Simulation summary

Compound, Space group, Functional, Remark, E − E(P3m1 ordering) [meV/atom]
In4Sn4BiSb3, Cm, PET-MAD-S 1.6 (machine-learned potential), -, -0.090
Au2SnBi, P-3m1, r2SCAN+D3(BJ), doubtful: it includes the strain energy of another functional's geometry, 0.707